NbTa3Si4 (Pmmm)
functional: PW91
density of states within about 0.2 eV of the Fermi level: 0.410 states/eV per atom

hexagonal MoWN2 (P-6m2), +3.6% shear strain between [11-20] and [0001]
functional: PBE
density of states within about 0.2 eV of the Fermi level: 0.449 states/eV per atom
energy relative to the unstrained cell: 10.61 meV/atom
shear stress: 9.502 GPa

La2TiFeO6 (Fm-3m)
functional: PBE
density of states within about 0.2 eV of the Fermi level: 0.274 states/eV per atom
spin polarisation near the Fermi level: -99.95 %
largest spin moment on one atom: 3.588 μB

rhombohedral CoPdOS (R3m)
functional: PBEsol
remark: doubtful
density of states within about 0.2 eV of the Fermi level: 0.396 states/eV per atom

epsilon-W2C
functional: WC
density of states within about 0.2 eV of the Fermi level: 0.578 states/eV per atom

CoFe (Cmmm)
functional: PBEsol
density of states within about 0.2 eV of the Fermi level: 0.884 states/eV per atom
spin polarisation near the Fermi level: -62.43 %
largest spin moment on one atom: 2.571 μB
expt.: Fe0.5Co0.5 (alloy): ordered moment 2.9 μB (for Fe, neutron diffraction)

BiFeO3 (R3c), -0.5% biaxial strain in the (0001) plane
functional: PBE
remark: not the ground state
density of states within about 0.2 eV of the Fermi level: 0.531 states/eV per atom
spin polarisation near the Fermi level: -56.57 %
largest spin moment on one atom: 3.418 μB
expt.: unstrained BiFeO3 (R3c): ordered moment 3.75 μB (for Fe)

hexagonal Nb2VCN2 (P-6m2)
functional: PBEsol
density of states within about 0.2 eV of the Fermi level: 0.414 states/eV per atom

LaIr3Si2 (P6/mmm), -3% biaxial strain in the (0001) plane
functional: rVV10
remark: doubtful
density of states within about 0.2 eV of the Fermi level: 0.367 states/eV per atom

AlB2-type YB2, +2.4% biaxial strain in the (0001) plane
functional: PBEsol
density of states within about 0.2 eV of the Fermi level: 0.314 states/eV per atom
mean Fermi velocity: 6.046 10⁵ m/s
energy relative to the unstrained cell: 16.32 meV/atom
mean in-plane stress, positive in tension: 8.949 GPa

ilmenite BiAgO3, -2.4% biaxial strain in the (0001) plane
functional: r2SCAN
remark: doubtful
density of states within about 0.2 eV of the Fermi level: 0.167 states/eV per atom

rhombohedral Al2Hf5C3 (R-3m), at 12 GPa
functional: r2SCAN
density of states within about 0.2 eV of the Fermi level: 0.256 states/eV per atom

rock-salt InN (Fm-3m), +0.75% biaxial strain in the (001) plane
functional: PBEsol
remark: doubtful
density of states within about 0.2 eV of the Fermi level: 0.011 states/eV per atom

TiTaS3Te (P3m1)
functional: PBE+D3(BJ)
density of states within about 0.2 eV of the Fermi level: 0.746 states/eV per atom

monoclinic Sn2CuAg5 (Pm), +2.4% biaxial strain in the (001) plane, other dimensions held
functional: PBEsol
density of states within about 0.2 eV of the Fermi level: 0.289 states/eV per atom
energy relative to the unstrained cell: 13.12 meV/atom
mean in-plane stress, positive in tension: 4.609 GPa

VTiO4, 2D sheet, +1.6% biaxial strain in its plane
functional: PBEsol
density of states within about 0.2 eV of the Fermi level: 0.579 states/eV per atom
spin polarisation near the Fermi level: 99.91 %
largest spin moment on one atom: 0.775 μB
energy relative to the unstrained cell: 6.872 meV/atom
mean in-plane stress, positive in tension: 2.782 N/m